Calculated properties

- cubic Ag (Fm-3m), -2% [110] uniaxial strain: TPSS density of states within about 0.2 eV of the Fermi level 0.266 states/eV per atom, mean Fermi velocity 14.15 10⁵ m/s, Drude plasma energy (mean over directions) 9.131 eV, resistivity times mean free path, ρλ (mean over directions) 8.502 10⁻¹⁶ Ω m²; vs observed: unstrained Ag (Fm-3m): plasma energy = 8.81 eV
- tetragonal Pt3Mo2Mg (P4/mmm): SevenNet-l3i5 (machine-learned potential) formation energy -0.44 eV/atom
- In2Al5P3Sb4 (R3m): r²SCAN formation energy -0.32 eV/atom
- monoclinic ZnCd3Se3Te (Pm), -0.8% isotropic strain within the (010) plane: LC-ωPBE calculated smallest direct gap 6.216 eV
- beta-SrGeP2O8: HSE06 calculated smallest direct gap 6.670 eV
- La4CuIn3 (Pmm2), +0.5% uniaxial strain along [010]: r²SCAN density of states within about 0.2 eV of the Fermi level 0.830 states/eV per atom, energy relative to the unstrained cell 0.061 meV/atom, uniaxial stress, positive in tension 0.196 GPa
- orthorhombic Pt2Ta (Immm): TPSS density of states within about 0.2 eV of the Fermi level 0.521 states/eV per atom, mean Fermi velocity 6.075 10⁵ m/s
- tetragonal V4W2ZrHfGe4 (I4mm): HSE06 formation energy -0.43 eV/atom